Calculated properties

Q: What does r2SCAN+rVV10 give for Au(100) (Fm3̄m) on a ThRh₃(100) (Pm3̄m) substrate, coincidence cell 2?
A: The shortest interatomic distance across the interface is 2.79 Å and the ΔΦ (film relative to the substrate) is 0.360 eV.

Q: What does r²SCAN give for Li₂AcPd₃ (P6/mmm)?
A: The magnetic moment is 0.00 μB per atom.

Q: What does r²SCAN give for the interface between PtGe₂ and Ge(110)?
A: The interfacial energy σ is 0.565 J/m2.

Q: What does r2SCAN+rVV10 give for Zr₂InN(0001) (P6₃/mmc) on a TlInS₂(0001) (P6₃/mmc) substrate (remark: this method failed a lab check: work of separation)?
A: The work of separation is 0.888 J/m2.

Q: What does r2SCAN+rVV10 give for V₂AlC(0001) (P6₃/mmc) on an YVO₄(110) (I4₁/amd) substrate?
A: The shortest interatomic distance across the interface is 1.91 Å and the dipole potential step across the interface is 0.101 eV.

Q: What does r²SCAN give for dipalladium silicide (Pd₂Si) (P6̄2m)?
A: The modulus of rigidity is 53 GPa and the Young's modulus of elasticity is 146 GPa.

Task: estimate the r2SCAN+rVV10 result for a film of V(110) on HfO₂(110) (polar orthorhombic hafnia structure) (remark: this method failed a lab check: a work of adhesion's change between two substrates).
Answer: work of separation 2.50 J/m2, work of adhesion Wad (at most 2γ_metal) 2.50 J/m2 and contact angle 98.4 degrees

Task: estimate the r2SCAN+rVV10 result for P-3m1 SiTe2(0001) on Pm-3n Nb3Te(111).
Answer: work of separation 2.67 J/m2, shortest interatomic distance across the interface 2.81 Å and ΔΦ (film relative to the substrate) 1.19 eV

Task: estimate the r2SCAN+rVV10 with HSE06 band edges result for Pcca BiGaO3(010) on P4/ncc Sr3SiO5(110).
Answer: valence band discontinuity ΔEv (positive if higher in the film) -0.795 eV and conduction band discontinuity ΔEc (positive if higher in the film) -3.47 eV

Q: What does r2SCAN+rVV10 give for W(110) (Im3̄m) on a CoAsS(010) (Pca2₁) substrate (remark: this method failed a lab check: work of separation)?
A: The work of separation is 2.86 J/m2.

Q: What does r2SCAN+rVV10 with HSE06 band edges give for a ZrCl₂(0001) (R3m)/BaSnO₃(100) (Pm3̄m) heterostructure?
A: The valence band discontinuity ΔEv (positive if higher in the film) is 1.86 eV and the conduction band discontinuity ΔEc (positive if higher in the film) is 0.643 eV.

Task: estimate the r2SCAN+rVV10 result for C2/m Y2Si2O7(110) on P-1 CaGe2O5(10-1).
Answer: work of separation 1.42 J/m2, shortest interatomic distance across the interface 2.17 Å and dipole potential step across the interface 0.892 eV

Task: estimate the r2SCAN+rVV10 result for Mg(0001) (P6₃/mmc) on a GeTe(100) (Fm3̄m) substrate, coincidence cell 2.
Answer: shortest interatomic distance across the interface 2.82 Å and dipole potential step across the interface -0.465 eV

Task: estimate the r2SCAN+rVV10 result for HfSe₂(0001) (P3̄m1) on an InP(110) (F4̄3m) substrate.
Answer: work of separation 0.228 J/m2, shortest interatomic distance across the interface 3.19 Å and dipole potential step across the interface 0.0357 eV

Q: What does r2SCAN+rVV10 give for Nb₃B₂(100) (P4/mbm) on a La₂SiO₅(100) (P2₁/c) substrate, coincidence cell 2?
A: The shortest interatomic distance across the interface is 2.11 Å and the dipole potential step across the interface is 2.17 eV.

Q: What does r2SCAN+rVV10 give for YSi₂(103) (I4₁/amd) on a HfS₂(0001) (P3̄m1) substrate (remark: this method failed a lab check: work of separation)?
A: The work of separation is 0.378 J/m2.

Q: What does r2SCAN with HSE06 band edges give for a-ZrO₂ with an OsSb metal gate (remark: a learned potential made the glass; doubtful)?
A: The hole barrier height is 3.15 eV.

Task: estimate the r2SCAN+rVV10 with HSE06 band edges result for a film of Ni(111) on Hf-terminated SrHfO₃(101) (orthorhombic perovskite type).
Answer: electron barrier height 2.97 eV

Q: What does a dielectric-dependent hybrid + spin-orbit coupling give for β-Al0.75Ga1.25O3/β-Al1.25Ga0.75O3 on β-Al0.75Ga1.25O3(010)?
A: The conduction band discontinuity ΔEc (positive if higher in the second layer) is 0.543 eV, the theoretical Eg(first layer) is 5.97 eV and the theoretical Eg(second layer) is 6.59 eV.

Task: estimate the r2SCAN+rVV10 result for P63/mmc Hf(0001) on C2/c SrGa4O7(100).
Answer: shortest interatomic distance across the interface 2.08 Å and dipole potential step across the interface -0.100 eV

Task: estimate the r2SCAN+rVV10 with HSE06 band edges result for Immm LiC(101) on Fd-3m Si(110).
Answer: valence band discontinuity ΔEv (positive if higher in the film) -2.32 eV and conduction band discontinuity ΔEc (positive if higher in the film) 1.20 eV

Q: What does r2SCAN+rVV10 give for C2/m Ga4GeO8(001) on Pm-3m RbGeI3(100)?
A: The work of separation is 0.289 J/m2, the shortest interatomic distance across the interface is 2.06 Å and the dipole potential step across the interface is -1.16 eV.

Task: estimate the r2SCAN+rVV10 with HSE06 band edges result for Pm-3m SrTiO3(110) on F-43m ZnTe(110), fit 2.
Answer: valence band discontinuity ΔEv (positive if higher in the film) -2.60 eV and conduction band discontinuity ΔEc (positive if higher in the film) -1.29 eV

Task: estimate the r2SCAN+rVV10 result for Co(111) (Fm3̄m) on a K(111) (Im3̄m) substrate.
Answer: work of separation 1.25 J/m2, shortest interatomic distance across the interface 3.08 Å and ΔΦ (film relative to the substrate) 2.88 eV